DFT results

Within rev-vdW-DF2, a parallel bilayer of H-WTe2 on SnS2 sliding from AbC AbA to AbC BcB stacking (sites lettered from the bottom, anions in capitals, strained to a common lattice) (remark: not checked against measurements) is found to have a lattice constant of 3.596 Å.